First-principles data

Calculations on IrH(PF3)4(a) → Ir(PF3)4(a) + H(a) on the Ir(111) surface with a preadsorbed nitrogen density of 3.7 atoms/nm² (surface cell area 1.61 nm²) with rev-vdW-DF2 (remark: this method puts whole depositions too far uphill; an adsorbed state may be short-lived) yield a reaction energy for separately adsorbed reactants and products of -0.61 eV.

With HISS, we obtain for an O vacancy with added F near the interface of amorphous La2O3 on amorphous SiO2 (6.1 Å into the amorphous La2O3 from interface 1) (remark: one site in one model; includes a wider rearrangement of the stack; not checked against measurements) a binding energy of F relative to a free F atom (positive if bound), charge state +1 before and after binding of 7.12 eV and a F binding energy with EF at the conduction band edge of a-La2O3 (free-atom reference, positive = bound) of 5.31 eV.

With r2SCAN-D4//ωB97X-D3(BJ), we obtain for the gas-phase protolysis AlH(CH3)2 + CH3C(O)OH → AlH(CH3C(O)O)(CH3) + CH4 (remark: the same calculation in ωB97M-V missed its lab check on activation energies) an enthalpic barrier at 298 K from infinitely separated reactants along the singlet reaction path of -103.3 kJ mol⁻¹.

With r²SCAN, we obtain for amorphous Zr41Si11N48 with one Zr atom replaced by W (arithmetic mean over sites) (remark: not checked against measurements; a learned potential made the glass; sites were chosen for an easy hop of the host's atom) a solute–vacancy binding energy for an adjacent Zr vacancy (positive = attraction) of 0.19 eV and a vacancy-hop activation energy relative to Zr self-diffusion (migration barrier difference minus binding energy) of -0.32 eV.